Compound & Symmetry & Theory & Formation energy per atom [eV atom⁻¹] & experiment \\
\hline
L12 UAl$_3$ & - & MS2 & -0.10 & formation enthalpy = -27.3 kcal/mol (298 K) \\
marcasite-type RuP$_2$ & #58 & revTPSS & -0.61 & - \\
β-Nb$_3$Br$_8$ & - & PBEsol & -0.98 & - \\
AsI$_3$ & #148 & r2SCAN-L & -0.21 & formation enthalpy = -58.2 kJ/mol (D0_5, trigonal, 298 K) \\